| crystal | symmetry | case | theory | volume [Å³ per atom] |
|---|---|---|---|---|
| zinc-blende SiGe | F-43m | -1.6% biaxial strain in the (001) plane | r2SCAN | 21.0 |